Simulation summary

We ran PBE (216 sites) and PyCCE on the NV⁻ defect in diamond containing 2.5% carbon-13 and strained by (+1, +1, +1)% and found that its A<sub>iso</sub>(¹³C, C1) is 114 MHz, its number of nuclear memory qubits per defect is 0.890 and its effective transverse relaxation time T<sub>2</sub>* is 0.580 µs.